Zr2Ge3Te (Cmcm) was studied in r2SCAN, where its volume equals 21.1 Å³ per atom.
Within r2SCAN, Zr4PtC2Cl3 (C2/m, monoclinic) is found to have a net moment of 0.00 μB per atom.